Simulation summary

Na2HgNiF6 (P21/c)
functional: r2SCAN+U
average on-site plus induced spin moment μ_s per Ni: 2 μ_B

Cu2MnSiTe4 (I-42m)
functional: r2SCAN+rVV10
average on-site plus induced spin moment μ_s per Mn: 5 μ_B

trigonal CaCl9Mn2Tl3 (P-3m1)
functional: r2SCAN+U+rVV10
average on-site plus induced spin moment μ_s per Mn: 5 μ_B

FeGeSbO6 (P-31c)
functional: r2SCAN+U
average on-site plus induced spin moment μ_s per Fe: 5 μ_B

Ca2YMg3 (P4/mmm)
functional: r2SCAN
average on-site plus induced spin moment μ_s per Y: 0.32 μ_B

NbCrIr6 (P-6m2)
functional: r2SCAN
average on-site plus induced spin moment μ_s per Cr: 1.3 μ_B

triclinic As2MnO8Zn2 (P-1)
functional: r2SCAN+U
average on-site plus induced spin moment μ_s per Mn: 5 μ_B

triclinic B4CuLi6O10 (P-1)
functional: r2SCAN+U
average on-site plus induced spin moment μ_s per Cu: 1 μ_B

Pb2PaMoO6 (C2/m)
functional: r2SCAN+U
average on-site plus induced spin moment μ_s per Mo: 3 μ_B

monoclinic C14H8MnN8 (C2/c)
functional: r2SCAN+rVV10
average on-site plus induced spin moment μ_s per Mn: 5 μ_B

rhombohedral F6PdSi (R-3)
functional: r2SCAN
average on-site plus induced spin moment μ_s per Pd: 2 μ_B

ZrVCr (Imma)
functional: r2SCAN
average on-site plus induced spin moment μ_s per V: 0.55 μ_B
average on-site plus induced spin moment μ_s per Cr: 1.76 μ_B

Pd3Pt (P-6m2)
functional: r2SCAN
average on-site plus induced spin moment μ_s per Pt: 0.36 μ_B

tetragonal PdPt3Rh2 (P4/mmm)
functional: r2SCAN
average on-site plus induced spin moment μ_s per Rh: 0.93 μ_B

Li2ReO3 (R-3c)
functional: r2SCAN
average on-site plus induced spin moment μ_s per Re: 2.43 μ_B

NiRuF5 (C2/c)
functional: r2SCAN+U
average on-site plus induced spin moment μ_s per Ni: 2 μ_B
average on-site plus induced spin moment μ_s per Ru: 1 μ_B

infinite-layer CuO2Sr
functional: r2SCAN
remark: With all its spins parallel, the crystal lies 29 meV per spin above this order in r2SCAN, which is far less than in the model. So its spins don't follow the model, and none of these values can be relied on
average on-site plus induced spin moment μ_s per Cu: 0.54 μ_B

cubic Ba2IrO6Sc (Fm-3m)
functional: r2SCAN
average on-site plus induced spin moment μ_s per Ir: 1.99 μ_B

rhombohedral F6NiSn (R-3)
functional: r2SCAN+U
average on-site plus induced spin moment μ_s per Ni: 2 μ_B

monoclinic Na2Mn(SO4)2·2H2O (P21/c)
functional: r2SCAN+U
average on-site plus induced spin moment μ_s per Mn: 5 μ_B

cubic LaO6OsRb2 (Fm-3m)
functional: r2SCAN
average on-site plus induced spin moment μ_s per Os: 0.91 μ_B

hexagonal EuSiZn (P63/mmc)
functional: r2SCAN+U
average on-site plus induced spin moment μ_s per Eu: 7.03 μ_B

orthorhombic BaF5Mo (P212121)
functional: r2SCAN+U
average on-site plus induced spin moment μ_s per Mo: 3 μ_B

monoclinic Ag2CuO7P2 (C2/c)
functional: r2SCAN+U
average on-site plus induced spin moment μ_s per Cu: 1 μ_B